Task: estimate the GGA-PBEsol result for monoclinic InAgMgTe<sub>3</sub> (#8) (in the MgAgGaTe<sub>3</sub> lattice).
Answer: lowest optical-branch frequency at the BZ center (negative for an imaginary mode) 14.54 1/cm